DFT results

r²SCAN run on defect chalcopyrite cadmium aluminum selenide [I-4], under biaxial strain of -0.8% in the (001) plane (remark: doubtful) finished: hole effective mass (harmonic mean over directions) = 0.513 m0
TASK run on C7H4NiO2S7 [C2/c], under 4 GPa pressure finished: hole effective mass (harmonic mean over directions) = 3.238 m0
GGA-PBEsol run on C13H11Br2N2Sb [Cm], +2% biaxial strain in the (001) plane, other dimensions held (remark: doubtful) finished: hole effective mass (harmonic mean over directions) = 8.078 m0
PBEsol+D3(BJ) run on NaAs3O4I2 [Amm2], under 2 GPa pressure finished: hole effective mass (harmonic mean over directions) = 0.521 m0
rSCAN run on GeZrO3 [R3m] finished: hole effective mass (harmonic mean over directions) = 1.533 m0
r2SCAN+D3(BJ) run on C6H12N3OP [R3m] finished: hole effective mass (harmonic mean over directions) = 1.960 m0
r²SCAN run on Sn8GeSi7 [P-4] (remark: doubtful: the gap is so narrow that the bands may be inverted) finished: hole effective mass (harmonic mean over directions) = 0.105 m0
LDA run on fluorine (F) [I-43m] finished: hole effective mass (harmonic mean over directions) = 3.522 m0
LDA run on Hf3SnS7Se [P3m1] finished: hole effective mass (harmonic mean over directions) = 0.267 m0
OFR2 run on GeTiO3 [P4mm], at 16 GPa finished: hole effective mass (harmonic mean over directions) = 0.513 m0
LAK run on Bi2YS4Cl [C2/m] finished: hole effective mass (harmonic mean over directions) = 0.903 m0
GGA-PBEsol run on potassium tetratitanate (K2Ti4O9) [C2/m], under 16 GPa pressure (remark: doubtful) finished: hole effective mass (harmonic mean over directions) = 3.644 m0